First-principles data

[HSE06] InGa2N2As (space group P3m1): near-Fermi-level density of states (DOS, window half-width ≈ 0.4 eV) = 0.063 states/eV per atom